First-principles data

A fluorine interstitial defect (F_i) in ζ-Nb2O5 was studied in r²SCAN, where its Bader charge of the F atom in charge state -1 equals -0.74 e.

A fluorine interstitial defect (F_i) in stibnite Sb2S3 was studied in r2SCAN+rVV10, where its Bader charge of the F atom in charge state +1 equals -0.76 e and its Bader charge of the F atom in charge state -1 equals -0.80 e.

A fluorine interstitial defect (F_i) in Aurivillius-phase SrBi2Ta2O9 (space group Cmc21, #36) was studied in r²SCAN (remark: the guest may have taken a host atom's site), where its Bader charge of the F atom in charge state +4 equals -0.78 e, its Bader charge of the F atom in charge state +3 equals -0.78 e and its Bader charge of the F atom in charge state +1 equals -0.82 e.

Within r²SCAN, fluorine substituting for selenium (F_Se) in MgZn3Se4 (space group P-43m, #215) (chemically ordered alloy) is found to have a Bader charge of the F atom in charge state +1 of -0.87 e and a Bader charge of the F atom in charge state -1 of -0.90 e.